Crystal & Space group & System & Method & Result \\
\hline
barium fluorosilicate & Fm$\bar{3}$m & (001) biaxial strain, ε = +3% & PET-MAD-S 1.6 (machine-learned potential) & strain energy per atom 12.27 meV per atom; average of the two in-plane principal stresses (tension taken as positive) 2.955 GPa \\
BaInGa3 & I-4m2 & +3% biaxial strain in the (001) plane & PET-MAD-S 1.6 (machine-learned potential) & strain energy per atom 10.93 meV per atom; average of the two in-plane principal stresses (tension taken as positive) 2.325 GPa \\
hexagonal GST-147 & - & uniaxial strain ε = +0.8% along [1$\bar{1}$00] & rVV10 & strain energy per atom 0.339 meV per atom; longitudinal stress in uniaxial tension (+) or compression (−) 0.415 GPa \\
Cs$_{2}$ScAlTe$_{4}$ & C2 & (001) biaxial strain, ε = +2% & MACE-MPA-0 (machine-learned potential) & strain energy per atom 1.760 meV per atom; average of the two in-plane principal stresses (tension taken as positive) 0.287 GPa \\
TiAl3-type Pd$_{3}$In & - & (110) biaxial strain, ε = -1% & PET-OMAD-S (machine-learned potential) & strain energy per atom 2.012 meV per atom; average of the two in-plane principal stresses (tension taken as positive) -2.012 GPa \\
SnSiO$_{4}$ & Cmmm & (001) biaxial strain, ε = -3% & PBEsol & strain energy per atom 25.62 meV per atom; average of the two in-plane principal stresses (tension taken as positive) -14.14 GPa \\
ScGeSbTe$_{4}$ & R3m & (0001) biaxial strain, ε = +1.5% & rVV10 & strain energy per atom 2.885 meV per atom; average of the two in-plane principal stresses (tension taken as positive) 0.978 GPa \\
Sr$_{2}$H$_{4}$SeS$_{3}$ & Cm & uniaxial strain ε = -2% along [001] & PET-OMat-S+D3(BJ) (machine-learned potential) & strain energy per atom 0.444 meV per atom; longitudinal stress in uniaxial tension (+) or compression (−) -0.316 GPa \\
Si2GeSn & Cm & -1% uniaxial strain along [010] & r2SCAN & strain energy per atom 0.912 meV per atom; longitudinal stress in uniaxial tension (+) or compression (−) -1.194 GPa \\
PbCdSn$_{2}$Se$_{4}$ & Pmmm & +3.38% [100]/[010] shear strain & LAK & strain energy per atom 1.744 meV per atom; shear stress 0.553 GPa \\
ramsdellite-type titania & - & (100) biaxial strain, ε = +1.2% & PET-OMAD-S (machine-learned potential) & strain energy per atom 2.161 meV per atom; average of the two in-plane principal stresses (tension taken as positive) 2.508 GPa \\
CdZn$_{4}$Se$_{5}$ & R3m & (0001) biaxial strain, ε = -1.5% & vdW-DF2 & strain energy per atom 3.780 meV per atom; average of the two in-plane principal stresses (tension taken as positive) -1.415 GPa \\